First-principles data

compound & symmetry & theory & remark & computed electronic band gap [eV] \\
\hline
orthorhombic BiSrF5 & Immm, #71 & HSE06 & - & 5.2 \\
monoclinic NbSr2N3 & C2/c, #15 & M08-HX & doubtful: the step to a band edge, which was taken from another method's bands, may not hold here & 5.7 \\